At the HISS level, the (010) surface of Cu2GeO3 (space group Cc) (10.6 Å film) shows an IP of 7.17 eV.

At the r2SCAN+D3(BJ) level, a (100)-oriented Sr2CeO4 surface (space group Pbam) (6.1 Å thick) shows an IP of 4.79 eV.

At the HSE level, a (11-20)-oriented ordered Cd0.8Hg0.2Se surface (space group R3m) (4.3 Å thick) shows an IP of 6.19 eV.

According to HSE, the (001) surface of wolframite-type MgMoO4 (space group P2/c) (9.8 Å film) has an IP of 9.02 eV.